compound; space group; functional; result
Zr4CSe5; C2/m; r2SCAN meta-GGA; stiffness coefficient c46 -5.4 GPa
Ca3Pt2; R-3; r2SCAN meta-GGA; stiffness coefficient c15 -1.2 GPa
Y2RuIn; P4/mmm; r2SCAN meta-GGA; "stiffness coefficient c11 156 GPa; stiffness coefficient c12 42.3 GPa; stiffness coefficient c13 66.1 GPa; stiffness coefficient c33 88.6 GPa; stiffness coefficient c44 47.0 GPa; stiffness coefficient c66 39.5 GPa"
C10H16O10Zn; P-1; r2SCAN+rVV10; "stiffness coefficient c45 1.9 GPa; stiffness coefficient c46 -0.5 GPa; stiffness coefficient c56 2.7 GPa"
Sc6C2AsSe3; C2/m; r2SCAN meta-GGA; stiffness coefficient c46 -2.6 GPa
La2Rh2Al3; C2/m; r2SCAN meta-GGA; "stiffness coefficient c11 120 GPa; stiffness coefficient c12 76.1 GPa; stiffness coefficient c13 60.4 GPa; stiffness coefficient c22 147 GPa; stiffness coefficient c23 69.5 GPa; stiffness coefficient c33 145 GPa"
La6RuRh2Pd; R3; r2SCAN meta-GGA; stiffness coefficient c15 2.4 GPa
Y4Ag3Zn; P4/mmm; r2SCAN meta-GGA; "stiffness coefficient c11 106 GPa; stiffness coefficient c12 53.5 GPa; stiffness coefficient c13 52.5 GPa; stiffness coefficient c33 106 GPa; stiffness coefficient c44 37.0 GPa; stiffness coefficient c66 38.1 GPa"